First-principles data

intermetallic OsAl (Pm-3m), P trapped at a vacancy of Al by r2SCAN meta-GGA (remark: not checked against measurements; the lone vacancy reconstructs, with one Os atom moved from its own site to a site of Al) => log10 of the vacancies per host atom needed to trap half of the P (100 °C) -88.2, log10 of the vacancies per host atom needed to trap half of the P (400 °C) -48.8, log10 of the vacancies per host atom needed to trap half of the P (800 °C) -30.5